First-principles data

Task: estimate the r2SCAN meta-GGA result for sodium cerate (C2/m).
Answer: calculated bandgap 2.63 eV

Task: estimate the HSE06 hybrid DFT result for magnesium thiochromite (Fd-3m).
Answer: calculated bandgap 2.40 eV

Task: estimate the r2SCAN+rVV10 result for Ag2ThBr6 (Pnnm).
Answer: calculated bandgap 3.01 eV

Task: estimate the HSE06 hybrid DFT result for Bi2FeInO6 (R3).
Answer: calculated bandgap 3.48 eV

Q: What does HSE06 hybrid DFT give for Ba4SI4 (C2/m)?
A: The calculated bandgap is 0.00 eV.

Q: What does HSE06 hybrid DFT give for F6GaHfIn (C2)?
A: The calculated bandgap is 4.51 eV.

Q: What does HSE06 hybrid DFT give for Au2ClCs6I2 (C2/m)?
A: The calculated bandgap is 0.00 eV.

Task: estimate the HSE06 hybrid DFT result for Cs2S6Y2Zr (C2/m).
Answer: calculated bandgap 2.83 eV

Q: What does HSE06 hybrid DFT give for O5SbV (C2/c)?
A: The calculated bandgap is 3.49 eV.

Task: estimate the HSE06 hybrid DFT result for C12H9ClN2O4 (P-1).
Answer: calculated bandgap 3.45 eV

Q: What does HSE06 hybrid DFT give for Cr5InSe8 (Cm)?
A: The calculated bandgap is 0.90 eV.

Q: What does HSE06 hybrid DFT give for C14H17NO5 (P2_1)?
A: The calculated bandgap is 3.75 eV.